Calculated properties

Boltzmann equation in r2SCAN+U+rVV10 run on VMnO₄ (Imma, #74) (remark: without scattering by spins) finished: smallest principal value of the lattice thermal conductivity tensor at room temperature from the Boltzmann transport equation with r²SCAN+U = 5.57 W/m·K, κL,max/κL,min at room temperature from the r²SCAN+U phonon BTE = 3.70, average lattice thermal conductivity at room temperature from the Boltzmann transport equation with r2SCAN+U = 14.29 W/m·K, mean phonon thermal conductivity κph at room temperature and 50 nm grain size calculated using r2SCAN with Hubbard U and van der Waals corrections = 8.3 W/m·K
Boltzmann equation in r2SCAN+U+rVV10 run on VCa₂Cl₆ (C2/m, #12) (remark: without scattering by spins) finished: smallest principal value of the lattice thermal conductivity tensor at room temperature from the Boltzmann transport equation with r²SCAN+U = 0.68 W/m·K, average lattice thermal conductivity at room temperature from the Boltzmann transport equation with r2SCAN+U = 3.48 W/m·K
Boltzmann equation in r2SCAN+U run on VMg₄O₅ (I4/m, #87) (remark: without scattering by spins) finished: smallest principal value of the lattice thermal conductivity tensor at room temperature from the Boltzmann transport equation with r²SCAN+U = 33.13 W/m·K, isotropically averaged lattice contribution to the thermal conductivity at room temperature (DFT+U, r2SCAN functional) = 33.58 W/m·K